DFT results

Q: What does PBE0 give for Pb4MgSnTe6 (P-3m1)?
A: The calculated band gap is 1.57 eV.

Q: What does HSE06+D3(BJ) give for rock-salt magnesium selenide (Fm-3m, no. 225)?
A: The calculated band gap is 2.63 eV.
As measured, MgSe (zinc blende, F-43m) has a band gap of 4.05 eV (300 K).